Calculated properties

Y₂MgPt₂ (No. 71) / r²SCAN / shear modulus 37.5 GPa / Young's modulus 100 GPa / Poisson ratio 0.34 / density 9.14 g/cm³ / hydrostatic bulk modulus 103 GPa / universal anisotropy index 0.47
CaAg₂Te₂ (No. 164) / r2SCAN+rVV10 / shear modulus 16.2 GPa / Young's modulus 43.9 GPa / Poisson ratio 0.35 / density 6.28 g/cm³ / hydrostatic bulk modulus 49.5 GPa / universal anisotropy index 0.34
C12H14N2S6 (P-1) / r2SCAN+rVV10 / shear modulus 5.9 GPa / Young's modulus 15.3 GPa / Poisson ratio 0.30 / density 1.67 g/cm³ / hydrostatic bulk modulus 11.9 GPa / universal anisotropy index 2.5
Y₂RuGa₈ (No. 123) / r²SCAN / shear modulus 53.7 GPa / Young's modulus 133 GPa / Poisson ratio 0.24 / density 6.86 g/cm³ / hydrostatic bulk modulus 86.1 GPa / universal anisotropy index 0.12
TiNbCP (No. 187) / r²SCAN / shear modulus 151 GPa / Young's modulus 368 GPa / Poisson ratio 0.22 / density 5.84 g/cm³ / hydrostatic bulk modulus 217 GPa / universal anisotropy index 0.28
BaAg₄In₂ (No. 140) / r²SCAN / shear modulus 19.6 GPa / Young's modulus 53.1 GPa / Poisson ratio 0.36 / density 8.00 g/cm³ / hydrostatic bulk modulus 62.1 GPa / universal anisotropy index 1.3
iron(III) selenate (No. 14) / r2SCAN+U / shear modulus 35.4 GPa / Young's modulus 86.6 GPa / Poisson ratio 0.22 / density 3.90 g/cm³ / hydrostatic bulk modulus 49.1 GPa / universal anisotropy index 0.38
Ca₆As₃P (No. 14) / r2SCAN+rVV10 / shear modulus 15.2 GPa / Young's modulus 40.8 GPa / Poisson ratio 0.34 / density 2.87 g/cm³ / hydrostatic bulk modulus 41.0 GPa / universal anisotropy index 2.6
Ba₈AuO₂ (No. 12) / r2SCAN+rVV10 / shear modulus 4.7 GPa / Young's modulus 12.2 GPa / Poisson ratio 0.30 / density 3.95 g/cm³ / hydrostatic bulk modulus 9.9 GPa / universal anisotropy index 1.3
Ti₂FeCoIr₂Ga₂ (No. 115) / r²SCAN / shear modulus 109 GPa / Young's modulus 280 GPa / Poisson ratio 0.29 / density 11.4 g/cm³ / hydrostatic bulk modulus 221 GPa / universal anisotropy index 0.29
Y3Au4Ga2 (C2/m) / r²SCAN / shear modulus 41.3 GPa / Young's modulus 109 GPa / Poisson ratio 0.32 / density 10.5 g/cm³ / hydrostatic bulk modulus 94.9 GPa / universal anisotropy index 0.36
Sr3Si2B6O16 (P-1) / r²SCAN / shear modulus 56.2 GPa / Young's modulus 141 GPa / Poisson ratio 0.25 / density 3.72 g/cm³ / hydrostatic bulk modulus 92.0 GPa / universal anisotropy index 0.83
Sr₂BiSbO₆ (No. 14) / r²SCAN / shear modulus 60.9 GPa / Young's modulus 159 GPa / Poisson ratio 0.30 / density 6.80 g/cm³ / hydrostatic bulk modulus 135 GPa / universal anisotropy index 0.28
ZnMnCr₄Te₈ (No. 216) / r2SCAN+rVV10 / shear modulus 25.8 GPa / Young's modulus 67.6 GPa / Poisson ratio 0.31 / density 6.04 g/cm³ / hydrostatic bulk modulus 59.2 GPa / universal anisotropy index 0.21
Ba₈Pt₃As (No. 166) / r2SCAN+rVV10 / shear modulus 6.0 GPa / Young's modulus 15.9 GPa / Poisson ratio 0.33 / density 5.25 g/cm³ / hydrostatic bulk modulus 14.7 GPa / universal anisotropy index 1.5
C₁₂H₁₇ClFNO (No. 4) / r2SCAN+rVV10 / shear modulus 5.5 GPa / Young's modulus 14.7 GPa / Poisson ratio 0.34 / density 1.42 g/cm³ / hydrostatic bulk modulus 14.2 GPa / universal anisotropy index 0.97
Hf₂TiCu (No. 123) / r²SCAN / shear modulus 51.1 GPa / Young's modulus 134 GPa / Poisson ratio 0.31 / density 10.7 g/cm³ / hydrostatic bulk modulus 121 GPa / universal anisotropy index 0.44
monoclinic Ba₂BiTaO₆ / r²SCAN / shear modulus 46.3 GPa / Young's modulus 125 GPa / Poisson ratio 0.35 / density 8.01 g/cm³ / hydrostatic bulk modulus 136 GPa / universal anisotropy index 0.92
MoNi₂Pt₂ (No. 12) / r²SCAN / shear modulus 104 GPa / Young's modulus 275 GPa / Poisson ratio 0.33 / density 15 g/cm³ / hydrostatic bulk modulus 265 GPa / universal anisotropy index 0.87
Ta₆Mn₅Fe (No. 71) / r²SCAN / shear modulus 115 GPa / Young's modulus 298 GPa / Poisson ratio 0.30 / density 13.9 g/cm³ / hydrostatic bulk modulus 246 GPa / universal anisotropy index 0.33
Pt₂As₂O₇ (No. 227) / r²SCAN / shear modulus 101 GPa / Young's modulus 261 GPa / Poisson ratio 0.29 / density 8.67 g/cm³ / hydrostatic bulk modulus 208 GPa / universal anisotropy index 0.00
ScSnMoO₆ (No. 102) / r2SCAN+U / shear modulus 99.3 GPa / Young's modulus 258 GPa / Poisson ratio 0.30 / density 5.57 g/cm³ / hydrostatic bulk modulus 211 GPa / universal anisotropy index 1.3
K4Cu4OCl10 (C2/c) / r²SCAN / shear modulus 6.9 GPa / Young's modulus 18.2 GPa / Poisson ratio 0.32 / density 2.74 g/cm³ / hydrostatic bulk modulus 16.6 GPa / universal anisotropy index 0.55; vs measured: density 2.78 g/cm³ (ponomarevite, measured specific gravity)
Y₃Mg₂Rh₃Zn (No. 38) / r²SCAN / shear modulus 34.2 GPa / Young's modulus 91.4 GPa / Poisson ratio 0.33 / density 6.38 g/cm³ / hydrostatic bulk modulus 91.6 GPa / universal anisotropy index 0.51